DFT results

When Al2ZnS4 [P-42m, tetragonal] is calculated with DFT (r2SCAN), the lowest optical phonon at the zone centre (negative if imaginary) is 117.4 cm⁻¹.